Calculated properties

When NaNCO (R3m) is measured, a = 3.576, c = 15.1 Å and the density is 1.937 g/cm³ (F5_1 type). According to HSE06, NaNCO [R3m] has a lattice constant a of 3.650 Å, a lattice constant c of 15.06 Å, a density of 1.863 g/cm³ and a mean distance to the nearest neighbour of 1.506 Å.
In experiments on Y2O3 (Ia-3), a = 10.607 Å (bixbyite) and the density is 5.03 g/cm³ (cubic, theoretical density). According to r2SCAN, bixbyite Y₂O₃ has a lattice constant a of 10.61 Å, a density of 5.021 g/cm³ and a mean distance to the nearest neighbour of 2.251 Å.
When unstrained SiO2 (crystalline silica) is measured, the density is 2.66 g/cm³. When unstrained SiO2 (keatite, tetragonal, P41212) is measured, a = 7.456, c = 8.604 Å. At the PBEsol level, keatite (SiO2) [P43212] (-1.5% uniaxial strain along [001]) shows a lattice constant a of 7.552 Å, a lattice constant c of 8.957 Å, a density of 2.344 g/cm³, a mean distance to the nearest neighbour of 1.615 Å, a shortest distance from O to its first shell of neighbours of 1.612 Å and a longest distance from O to its first shell of neighbours of 1.621 Å.
At the HSE06 level, BaSrAg2Au2Sn2Se8 [P2] (-2% biaxial strain in the (001) plane) shows a lattice constant a of 6.873 Å, a lattice constant b of 8.089 Å, a lattice constant c of 8.297 Å, a density of 6.142 g/cm³, a mean distance to the nearest neighbour of 2.583 Å and a shortest distance from Se to its first shell of neighbours of 2.435 Å.
According to r2SCAN+D3(BJ), C2H6Br5SeTa [Cmc21] (+1.6% biaxial strain in the (100) plane) has a lattice constant a of 8.410 Å, a lattice constant b of 12.47 Å, a lattice constant c of 11.63 Å, a density of 3.752 g/cm³, a mean distance to the nearest neighbour of 1.699 Å and a shortest distance from H to its first shell of neighbours of 1.085 Å.
Measurements on BaTiO3 (cubic perovskite, Pm-3m) at ambient pressure find a = 4 Å. Measurements on BaTiO3 (cubic, Pm-3m) at ambient pressure find a density of 6.02 g/cm³. At the r2SCAN level, cubic BaTiO₃ (P = 16 GPa) shows a lattice constant a of 3.899 Å, a density of 6.534 g/cm³, a mean distance to the nearest neighbour of 2.111 Å, a shortest distance from O to its first shell of neighbours of 1.949 Å, a longest distance from O to its first shell of neighbours of 1.949 Å and a change in volume of -7.234 %.
At the HSE06 level, MgHgZn₂TeSe₃ [Cm] (Cm-type order, 67% pairs of dissimilar atoms) shows a lattice constant a of 8.401 Å, a lattice constant b of 8.456 Å, a lattice constant c of 7.361 Å, a density of 5.567 g/cm³ and a mean distance to the nearest neighbour of 2.542 Å.
At the r2SCAN level, BaSnCuSe₃ [P2₁/m] shows a lattice constant a of 8.910 Å, a lattice constant b of 4.193 Å, a lattice constant c of 9.076 Å, a density of 5.666 g/cm³, a mean distance to the nearest neighbour of 2.716 Å and a β of the conventional cell of 105.8 °.